{"compound": "β-Si3N4(0001) with 6.0 NH2 and 6.0 NH per nm²", "system": "reaction N-AlMe2* + NH3 → N-AlMe(NH2)* + CH4 (co-reactant's ligand exchange; following N-H* + AlMe3 → N-AlMe2* + CH4; the grafted Al is bonded to one N and two NH2 of the surface), 1.50 nm² cell", "method": "HSE06-D3(BJ)//r2SCAN+rVV10", "remark": "r2SCAN+rVV10 missed its lab check on barriers", "activation barrier (from the adsorbed state) [eV]": 1.65, "transition-state energy (relative to the separated reactants) [eV]": 1.23, "reverse barrier (from the adsorbed products) [eV]": 2.25}